First-principles data

Q: What does HSE06 give for tetragonal HfTaNb2Ni4Si8 (#107) (remark: doubtful)?
A: The formation energy referenced to the P4mm phases of HfNbNi2Si4 and TaNbNi2Si4 is 1.672 meV/atom.